| compound | space group | case | functional | remark | surface energy per unit area [J m-2] | measured |
|---|---|---|---|---|---|---|
| Ga3PAsSb | Imm2 | (100) surface, 8.2 Å film | DFT-PBEsol | doubtful: it includes the strain energy of another functional's geometry | 0.67 | - |
| AlIn3As4(010) surface | Cm | 6.3 Å thick | DFT (LDA) | - | 0.73 | - |
| In | Fm-3m | (001) surface, 12.0 Å film | DFT-PBE | - | 0.33 | In (I4/mmm): mean surface energy = 0.63 J/m² (generally measured just below the melting point) |
| ZrLu2Ba(11-20) surface | P-6m2 | 5.2 Å thick | PET-OMAD-S (machine-learned potential) | - | 0.77 | - |
| RbGeCl3(100) surface | P2_1/m | 21.9 Å thick | DFT-PBEsol | - | 0.12 | - |
| rocksalt RbCl(001) surface | Fm-3m | 9.8 Å thick | r2SCAN+D3(BJ) | doubtful: it includes the strain energy of another functional's geometry | 0.19 | - |
| A7 Sb(0001) surface | - | 18.4 Å thick | DFT (LDA) | doubtful: it includes the strain energy of another functional's geometry | 0.34 | - |
| AuCu2Sn | Cmcm | (001) surface, 8.8 Å film | DFT-PBEsol | - | 0.96 | - |
| Cr | Im-3m | (001) surface, 7.0 Å film | DFT-r2SCAN | doubtful: it includes the strain energy of another functional's geometry | 4.05 | Cr (Im-3m): mean surface energy = 2.3 J/m² (solid-vapor, at the melting point) |
| CdSiN2(11-20) surface | R3m | 7.8 Å thick | WC | doubtful: it includes the strain energy of another functional's geometry | 0.64 | - |
| SnGe2Te3(010) surface | Cm | 8.5 Å thick | DFT-PBE | doubtful: it includes the strain energy of another functional's geometry | 0.16 | - |
| CdMgTe2(11-20) surface | R3m | 4.6 Å thick | LAK | doubtful: it includes the strain energy of another functional's geometry | 0.29 | - |
| Li3Sb | Fm-3m | (110) surface, 9.3 Å film | DFT-PBE | - | 0.52 | - |
| TlGaPAs | R3m | (11-20) surface, 8.3 Å film | PBE+D3(BJ) | doubtful: it includes the strain energy of another functional's geometry | 0.66 | - |
| Ni2Ge | Pnma | (010) surface, 7.6 Å film | DFT (LDA) | doubtful: it includes the strain energy of another functional's geometry | 2.00 | - |
| TaNb3N4 | Imm2 | (100) surface, 4.4 Å film | DFT-r2SCAN | doubtful: it includes the strain energy of another functional's geometry | 3.29 | - |
| CaI2(001) surface | Pnnm | 13.7 Å thick | PBEsol+D3(BJ) | doubtful: it includes the strain energy of another functional's geometry | 0.45 | - |
| Na5Cl3Br2 | C2/m | (100) surface, 18.2 Å film | MACE-MPA-0+D3(BJ) (machine-learned potential) | - | 0.39 | - |
| TlCu2Se2(100) surface | I4/mmm | 7.6 Å thick | DFT-r2SCAN | - | 0.39 | - |
| Zr2Hf3N5(010) surface | Immm | 9.0 Å thick | DFT (LDA) | doubtful: it includes the strain energy of another functional's geometry | 2.04 | - |
| lautite (CuAsS) | - | (100) surface, 17.1 Å thick | DFT-PBEsol | doubtful: it includes the strain energy of another functional's geometry | 0.54 | - |
| orthorhombic CaCl2(010) surface | Pnnm | 16.2 Å thick | DFT-r2SCAN | - | 0.32 | - |
| TaNO(110) surface | C2/m | 7.4 Å thick | DFT (LDA) | doubtful: it includes the strain energy of another functional's geometry | 1.14 | - |
| Cs(0001) surface | P6_3/mmc | 13.2 Å thick | DFT (LDA) | - | 0.08 | - |